Calculated properties

When Sn on Hf's site next to interstitial Li in monoclinic HfO2 in P21/c (net spin 0 μB at charge +1 and 1 μB at charge 0) is calculated with HISS (remark: one charge is never the lowest (negative U); from an extrapolated curve; such values missed their lab check), the ΔE$_{rel}$ at q = 0, initial geometry q = +1 is 1.42 eV and the Huang-Rhys parameter for charge state 0, from the relaxed geometry of charge state +1 is 31.